Formula & Symmetry & System & Functional & V/N [A^3/atom] \\
\hline
In5Ga2N7 & R3m & - & MACE-MPA-0 (machine-learned potential) & 15 \\
Pb3ZnSSe3 & #38 & at 0.5 GPa & DFT (PBEsol) & 26 \\
SnWS4 & #115 & - & PET-OMat-S (machine-learned potential) & 21 \\
Ag3LaGa2O6 & #12 & -2% uniaxial strain along [100] & DFT (PBEsol) & 14 \\